Simulation summary

Within r²SCAN, CuRu2O6 (P42/mnm) is found to have a calculated band gap of 0.00 eV. Within r2SCAN+U+rVV10, NiMn2VO6 (P1) is found to have a calculated band gap of 0.69 eV. Within HSE, SrGeP2 (Pna21) is found to have a calculated band gap of 2.02 eV. Within HSE, palmierite-type Ba3Nb2O8 is found to have a calculated band gap of 6.14 eV. Within DD-RSH-CAM with spin-orbit coupling, Bi2TeO6 (P21/c) is found to have a calculated band gap of 3.69 eV. Cs2LuReH6 (Fm-3m) was studied in r2SCAN+rVV10, where its calculated band gap equals 0.36 eV. CsEr2Cl7 (C2) was studied in HSE (remark: 4f levels left out), where its calculated band gap equals 5.86 eV. Within HSE, IrPS (P213) is found to have a calculated band gap of 2.68 eV. Within HSE, LuAlF6 (P312) is found to have a calculated band gap of 9.97 eV. CsCaBi (Cmcm) was studied in HSE, where its calculated band gap equals 1.72 eV. Within HSE, Co2S2BrCl (Pmm2) is found to have a calculated band gap of 1.15 eV. Pb2OBrCl (Cmme) was studied in HSE, where its calculated band gap equals 2.97 eV. Within HSE, BaBeB2O5 (P21) is found to have a calculated band gap of 3.92 eV. Within DD-r2SCANH with spin-orbit coupling, RbCa2BrF4 (P4mm) is found to have a calculated band gap of 8.28 eV. defect chalcopyrite CdGa2Te4 was studied in HSEsol, where its calculated band gap equals 1.95 eV. Ba3Ti2O6 (I4/mmm) was studied in r²SCAN, where its calculated band gap equals 0.00 eV.